Relaxed structures from a DFT study of the gas-phase ligand exchange Ni(acac)2 + SiH(CH3)3 → NiH(acac) + Si(CH3)3(OC(CH3)(CHC(CH3)(O))); acac: acetylacetonate

They can include metastable forms and fragments. Learned potentials proposed many of the starting structures.

The reactants' complex (13 C, 24 H, 1 Ni, 4 O and 1 Si atoms, triplet), relaxed in ωB97X-D3(BJ):
43
pbc="F F F"
Ni 0.105 -0.318 0.796
C -2.955 -3.004 1.993
H -3.987 -2.85 2.336
H -2.961 -3.563 1.045
H -2.412 -3.616 2.73
C -2.206 -1.706 1.79
O -1.015 -1.829 1.378
C -2.856 -0.486 2.078
H -3.89 -0.533 2.421
C -2.246 0.778 2.019
C -3.03 2 2.44
H -3.073 2.702 1.593
H -2.492 2.505 3.257
H -4.05 1.759 2.768
O -1.052 1.009 1.643
C -0.939 -1.036 -3.228
H -0.798 -0.043 -3.683
H -0.63 -1.811 -3.942
H -2.012 -1.144 -3.008
C -0.166 -1.094 -1.93
O -0.504 -0.224 -1.067
C 0.857 -2.049 -1.784
H 1.035 -2.723 -2.622
C 1.708 -2.168 -0.664
C 2.831 -3.179 -0.701
H 2.707 -3.878 0.14
H 2.867 -3.741 -1.644
H 3.787 -2.654 -0.551
O 1.633 -1.481 0.397
C 0.139 2.959 -0.74
H 0.376 3.765 -1.454
H -0.4 3.394 0.116
H -0.526 2.231 -1.227
Si 1.702 2.133 -0.163
H 1.381 1.076 0.865
C 2.648 1.303 -1.538
H 3.55 0.81 -1.142
H 2.04 0.539 -2.043
H 2.966 2.046 -2.288
C 2.795 3.338 0.761
H 3.111 4.158 0.095
H 3.702 2.844 1.143
H 2.26 3.781 1.615
